First-principles data

We ran SCAN on cubic Ca-In compound CaIn2 (space group #227) and found that its volume is 26.3 Å³ per atom.